Simulation summary

When V substituting for Ti (site 2 of 2) in HfTi3Si8 (space group C222) (1 in 6) is calculated with LDA, the substitution energy is 0.4 eV. When Mg substituting for Al in Ga3AlN4 (space group P3m1) (1 in 4) is calculated with rev-vdW-DF2 (remark: doubtful: it includes the strain energy of another functional's geometry), the substitution energy is 3.0 eV. When In at the Ga position (In_Ga) (site 5 of 5) in Ga5AlSb6 (space group P1) (1 in 10) is calculated with PET-OMat-S (machine-learned potential), the substitution energy is 0.2 eV. We ran LDA on Te at the As position (Te_As) in chalcopyrite magnesium silicon arsenide (1 in 16) (remark: doubtful: it includes the strain energy of another functional's geometry) and found that its substitution energy is 1.1 eV. We ran r²SCAN on Sb at the Ge position (Sb_Ge) (next to 2 Ge and 2 Si) in Ge2Si3 (space group P-1) (1 in 16) and found that its substitution energy is 1.0 eV. We ran PET-OMat-S+D3(BJ) (machine-learned potential) on Mg at the Li position (Mg_Li) in lithium zinc phosphide (LiZnP) (space group F-43m) (1 in 16) and found that its substitution energy is 0.9 eV. When In substituting for Cd in CdZnSe2 (space group R3m) (1 in 7) is calculated with SevenNet-l3i5 (machine-learned potential), the substitution energy is 0.0 eV. When B at the C position (B_C) in Ti4InAlC2 (space group P-6m2) (1 in 8) is calculated with PBE (remark: doubtful: it includes the strain energy of another functional's geometry), the substitution energy is 1.3 eV. We ran PET-OMAD-S (machine-learned potential) on Zr substituting for Nb in NbRh (space group P4/mmm) (1 in 16) and found that its substitution energy is -0.5 eV. We ran PET-MAD-S 1.6+D3(BJ) (machine-learned potential) on Se at the S position (Se_S) in a sheet of silicon disulfide (SiS2) (1 in 24) and found that its substitution energy is 0.5 eV. We ran LAK on P at the As position (P_As) in a sheet of WAsBr (under +2% of biaxial strain in its plane, 1 in 12) (remark: doubtful: it includes the strain energy of another functional's geometry) and found that its substitution energy is -0.2 eV. When Sn at the Al position (Sn_Al) (site 2 of 2) in Ga5Al2PAs6 (space group Cm) (1 in 6) is calculated with PBE, the substitution energy is 1.6 eV. We ran PBE+rVV10L on Sb at the S position (Sb_S) (site 1 of 2) in molybdenum sulfide selenide (MoSeS) (space group P-3m1) (1 in 12) (remark: doubtful: it includes the strain energy of another functional's geometry) and found that its substitution energy is 2.3 eV. We ran MACE-MPA-0+D3(BJ) (machine-learned potential) on Cd at the Al position (Cd_Al) (site 5 of 6) in Al2AsP (space group P3m1) (1 in 18) and found that its substitution energy is 1.5 eV. We ran SevenNet-l3i5 (machine-learned potential) on P at the Te position (P_Te) in Zn4TeSe3 (space group P-43m) (1 in 4) and found that its substitution energy is 0.7 eV. When B at the C position (B_C) in Ti3AlC (space group R-3m) (1 in 7) is calculated with r²SCAN+D3(BJ)-ATM (remark: doubtful: it includes the strain energy of another functional's geometry), the substitution energy is 1.2 eV.